Within PET-OMAD-S (machine-learned potential), YIn2ScN4 [Pm, #6] (remark: without LO-TO splitting) is found to have an ω_max(Γ) of 616 cm-1.
Zr2CoIr3In2 [C222, #21] (+3% (010) biaxial strain) was studied in DFT (PBEsol) (remark: without LO-TO splitting), where its ω_max(Γ) equals 237 cm-1.
Within PET-OMat-S (machine-learned potential), NbWAl [Imma, #74] (remark: without LO-TO splitting) is found to have an ω_max(Γ) of 505 cm-1.
Within DFT (PBEsol), CaLaRhPt [Amm2, #38] (at the lattice parameters of CaLaRhNi) (remark: without LO-TO splitting) is found to have an ω_max(Γ) of 205 cm-1.
Within HSE06+D3(BJ), HSbS2 [C2/m, #12] (+1.6% (010) biaxial strain) (remark: without LO-TO splitting) is found to have an ω_max(Γ) of 2627 cm-1.
MnPd5 [P4/mmm, #123] was studied in DFT (PBEsol) (remark: not the ground state; without LO-TO splitting), where its ω_max(Γ) equals 256 cm-1.
Sn3S2Se4 [P-3m1, #164] (+4.5% (0001) biaxial strain, out-of-plane dimension fixed) was studied in rVV10 (remark: without LO-TO splitting), where its ω_max(Γ) equals 260 cm-1.
BaNi2Cu3 [P6/mmm, #191] was studied in DFT (PBEsol) (remark: without LO-TO splitting), where its ω_max(Γ) equals 255 cm-1.
AuAsO2 [P21/m] (+0.8% biaxial strain in the (001) plane) was studied in DFT (PBEsol) (remark: without LO-TO splitting), where its ω_max(Γ) equals 635 cm-1.
Within PET-OMat-S (machine-learned potential), V5Mo3 [Pmm2, #25] (remark: without LO-TO splitting) is found to have an ω_max(Γ) of 300 cm-1.
BeCd3S2Se2 [R3m, #160] was studied in DFT (r2SCAN) (remark: without LO-TO splitting), where its ω_max(Γ) equals 592 cm-1.
Within DFT (PBEsol), SrCu2O3 [Pmmn, #59] (uniaxially strained by -1.5% along [001], zero transverse strain) (remark: without LO-TO splitting) is found to have an ω_max(Γ) of 620 cm-1.
HfTiIn [P4/nmm, #129] was studied in hybrid DFT (HSE06) (remark: without LO-TO splitting), where its ω_max(Γ) equals 193 cm-1.
H4SnP2F2 [C2/m, #12] (-1% (001) biaxial strain) was studied in r²SCAN+D3(BJ) (remark: without LO-TO splitting), where its ω_max(Γ) equals 2490 cm-1.
Within DFT-LDA, Zr4BN3 [Pm-3m, #221] (remark: without LO-TO splitting) is found to have an ω_max(Γ) of 586 cm-1.
In3Ga2P2Sb3 [R3m] (-1% uniaxial strain along [0001]) was studied in SevenNet-l3i5 (machine-learned potential) (remark: without LO-TO splitting), where its ω_max(Γ) equals 313 cm-1.
Within hybrid DFT (HSE06), BaSrMg [F-43m, #216] (remark: without LO-TO splitting) is found to have an ω_max(Γ) of 140 cm-1.
WMo2S5Te [P3m1] was studied in r²SCAN+D3(BJ) (remark: without LO-TO splitting), where its ω_max(Γ) equals 464 cm-1.
Ca2Ge3 [C2/m, #12] was studied in DFT (PBEsol) (remark: without LO-TO splitting), where its ω_max(Γ) equals 209 cm-1.
Within hybrid DFT (HSE06), D022 NbAl3 (remark: without LO-TO splitting) is found to have an ω_max(Γ) of 364 cm-1.
Li2TlSbO4 [I-42m, #121] (at the lattice parameters of Li2TlAsO4) was studied in DFT (PBEsol) (remark: without LO-TO splitting), where its ω_max(Γ) equals 688 cm-1.
Within DFT (r2SCAN), rhombohedral Bi (remark: without LO-TO splitting) is found to have an ω_max(Γ) of 114 cm-1. Experimentally, it has a highest zone-centre phonon of 2.9 THz (A7, A1g mode, pump-probe coherent phonon).
Within EAM (force field), Pt8Ag [I4/mmm, #139] (at the lattice parameters of Pt8Cu) (remark: without LO-TO splitting) is found to have an ω_max(Γ) of 188 cm-1.
Within hybrid DFT (HSE06), Cr3Ir [Pm-3n, #223] (remark: without LO-TO splitting) is found to have an ω_max(Γ) of 272 cm-1.
Ba4As [Pm-3m] was studied in hybrid DFT (HSE06) (remark: without LO-TO splitting), where its ω_max(Γ) equals 108 cm-1.
Zn3SeTe2 [I-4m2, #119] was studied in Stillinger-Weber (force field) (remark: without LO-TO splitting), where its ω_max(Γ) equals 308 cm-1.
Within Stillinger-Weber (force field), ordered Cd0.5Zn0.5Te [P-4m2, #115] (remark: without LO-TO splitting) is found to have an ω_max(Γ) of 268 cm-1.
Within DFT-LDA, hcp Ag (shear strain of +6.75% between the [0001] and [11-20] directions) (remark: without LO-TO splitting) is found to have an ω_max(Γ) of 188 cm-1.
Ca3PbS4 [P4/mmm, #123] (under an applied pressure of 8 GPa) was studied in DFT (r2SCAN) (remark: without LO-TO splitting), where its ω_max(Γ) equals 309 cm-1.
Within rVV10, Pb2CdI6 [P-31m, #162] (-2.25% (0001) biaxial strain, out-of-plane dimension fixed) (remark: without LO-TO splitting) is found to have an ω_max(Γ) of 120 cm-1.
Within hybrid DFT (HSE06), Ag2ZnSiO4 [Pc, #7] (+3% (001) biaxial strain, out-of-plane dimension fixed) (remark: without LO-TO splitting) is found to have an ω_max(Γ) of 891 cm-1.
Within DFT (PBEsol), InGa3Al2P6 [Cm, #8] (remark: without LO-TO splitting) is found to have an ω_max(Γ) of 440 cm-1.